First-principles data

Hf₂Ti₃N₅ [C2/m], O incorporated on the N sublattice (O_N) (site 1 of 3), 1 of 15 replaced by AM05 -> DOS within ~0.4 eV of E_F 0.384 states/eV per atom
TiTaN₂ [P-3m1] by DFT (PBE) -> DOS within ~0.4 eV of E_F 0.545 states/eV per atom
Si4C3Ge [Pmm2], Al substituting for Si (next to 2 C), 1 in 16 by DFT (PBEsol) -> DOS within ~0.4 eV of E_F 0.071 states/eV per atom
ZrTiN₂ [R-3m], neutral O interstitial defect (Oᵢ), 32-atom supercell by optB88-vdW -> DOS within ~0.4 eV of E_F 0.322 states/eV per atom
Mn₄CoIr₃Si₄ [Pm] by r²SCAN+rVV10 -> DOS within ~0.4 eV of E_F 0.343 states/eV per atom, spin polarization near E_F -19.11 %, highest spin magnetic moment among all atomic sites 3.523 μB
Cr₄MnVO₈ [F-43m] by PW91 (remark: not the ground state; doubtful) -> DOS within ~0.4 eV of E_F 0.331 states/eV per atom, spin polarization near E_F -1.45 %
Mg₂AlIn [P2/m] by DFT (PBEsol) -> DOS within ~0.4 eV of E_F 0.404 states/eV per atom, Hill-averaged shear modulus G_H 21.56 GPa, modulus of elasticity (Hill average) 56.53 GPa, mixing energy relative to MgAl and MgIn in the R-3m structure 23.46 meV atom⁻¹, VRH Poisson's ratio 0.311, longitudinal sound velocity v_l (polycrystalline) 4.583 km/s
LiAg₃ [Pm-3m] by DFT (PBEsol) -> DOS within ~0.4 eV of E_F 0.279 states/eV per atom, unscreened plasma energy averaged over polarisation directions 8.011 eV, ρ_0λ averaged over transport directions 9.157 10⁻¹⁶ Ω m²
NiCo2S4 [I41/amd] by revPBE -> DOS within ~0.4 eV of E_F 0.527 states/eV per atom
Au₂Ag [Immm], neutral Ag vacancy (V_Ag), 27-atom supercell by DFT (PBEsol) -> DOS within ~0.4 eV of E_F 0.247 states/eV per atom
LiIr₃ [Imm2], Pd incorporated on the Ir sublattice (Pd_Ir) (next to 8 Ir and 4 Li), doped with 16.7% palladium by DFT (PBE) -> DOS within ~0.4 eV of E_F 0.682 states/eV per atom
Al₄HfZrC₅ [R3m], neutral C vacancy (V_C) (site 1 of 5), 33-atom supercell by DFT (PBEsol) -> DOS within ~0.4 eV of E_F 0.147 states/eV per atom
WSiC2 [P3m1], Sb substituting for W (site 1 of 2), 1 in 8 by DFT (PBEsol) -> DOS within ~0.4 eV of E_F 0.298 states/eV per atom
bct Sn [I4/mmm], substitutional Pb (Pb_Sn), doped with 6.25% lead by r2SCAN meta-GGA (remark: doubtful) -> DOS within ~0.4 eV of E_F 0.476 states/eV per atom
W₃MoGeSi₇ [Pm], neutral Si vacancy (V_Si) (site 6 of 7), 24-atom supercell by LAK -> DOS within ~0.4 eV of E_F 0.350 states/eV per atom
alpha-Ta₂C [P-3m1], with -1.5% equibiaxial strain applied parallel to (0001) by r2SCAN meta-GGA -> DOS within ~0.4 eV of E_F 0.220 states/eV per atom